Calculated properties

* CsRb2BiF6 (R3), -0.5% biaxial strain in the (0001) plane: r2SCAN V/N 23.3 Å³/atom
* Cs2F6Pb (No. 164): PET-MAD-S 1.6 (machine-learned potential) single-crystal elastic constant C44 14.18 GPa, Poisson's ratio (Voigt–Reuss–Hill average) 0.268, longitudinal sound velocity vl (polycrystalline) 2.617 km s⁻¹, speed of sound (shear waves, polycrystal) 1.473 km s⁻¹, θD^el 180.1 K
* HfS8Sn3 (No. 166): DD-r²SCANH theoretical Eg (direct) 1.994 eV
* Ca3CdO4 (No. 47): r2SCAN theoretical VBM–CBM gap 2.83 eV